{"compound": "diamond cubic Si", "space_group": "Fd-3m", "system": "Sb on Si's site next to interstitial C, charge -1, Cs symmetry, local vibrational mode: the 2nd highest of 3", "method": "HSE06 at r2SCAN's lattice", "ω_harm (64-site cell, 1 k-point) [cm⁻¹]": 853}
{"compound": "SiO₂/4H-SiC(112̄0) structure after nitridation", "system": "N atom (bonded to 3 Si at 1.76 to 1.79 Å; 1.8 Å from the defect's centre; 0.9 Å into the 4H-SiC from the interface) at a Si dangling bond (backed by two C and one N) (charge 0; spin moment 1 μB; 0.7 Å into the 4H-SiC from the interface) in a stack", "method": "r2SCAN ΔSCF on HSE06 geometries", "remark": "atoms' shifts narrowly missed their lab check; one small model of the interface; the mean of any spin-split line", "N 1s XPS peak position in binding energy (4H-SiC VBM at zero, calibrated to one measured peak) [eV]": 396.42}
{"compound": "α-aluminum oxide", "space_group": "R3̄c", "system": "interstitial C atom, net spin 0 μB at charge 0 and 1 μB at charge -1", "method": "DD-r2SCAN", "remark": "a lower electronic state was found", "(0/1−) thermodynamic transition level above the valence band edge [eV]": 5.89, "(0/1−) thermodynamic transition level below the conduction band edge [eV]": 4.26}
{"compound": "isolated neutral He–Tl atom pair", "system": "lowest electronic state found, relative to the separate atoms", "method": "scalar-relativistic Hartree-Fock", "remark": "not checked against measurements; lacks spin-orbit coupling, which matters here", "interatomic potential energy U(r) at r = 2 Å [eV]": 0.890, "interatomic potential energy U(r) at r = 2.2 Å [eV]": 0.480, "interatomic potential energy U(r) at r = 2.4 Å [eV]": 0.258, "interatomic potential energy U(r) at r = 2.6 Å [eV]": 0.137, "interatomic potential energy U(r) at r = 2.8 Å [eV]": 0.072}